Crystal; Symmetry; Method; Result
ZnPt2Sr3; Pnma; r2SCAN meta-GGA; net magnetic moment μ 0.0 μB per atom
GaKTe2; Fdd2; r2SCAN meta-GGA; formation energy per atom -0.8 eV/atom
Ag2GeSeS2; Cmc21; HSE06 hybrid DFT; "calculated direct gap Eg^dir 1.48 eV; calculated band gap with SOC 1.47 eV"
Al2SbAs; I-42d; HSE06 with spin-orbit coupling; "bandgap calculated using HSE06 with SOC 1.68 eV; spin-orbit split-off energy ΔSO (HSE06) 0.530 eV; VBM spin splitting (HSE06) 0.000 meV; HSE06 linear spin-splitting constant α_VBM 0.07 eV Å; HSE06 Rashba fraction of the VBM spin texture 0.00 %; uniaxial share of the spin texture around the valence band maximum, calculated with HSE06 51 %"
RuNiYGe2; I-4m2; r2SCAN meta-GGA; "crystallographic density Dx 7.84 g/cm^3; energy above the convex hull of competing phases 26 meV/atom; cohesive energy (E_coh) 5.25 eV/atom; electronic density of states at the Fermi level N(EF) 0.45 per eV per atom"
Ir4YCa; F-43m; r²SCAN+rVV10; volume per atom 18 Å^3/atom
InSbSe; Pm; DD-RSH-CAM with spin-orbit coupling; calculated Eg^dir − Eg (DD-RSH-CAM) 0.26 eV
Co3Se4(20-1); C2/m; r2SCAN meta-GGA; electron work function 5.3 eV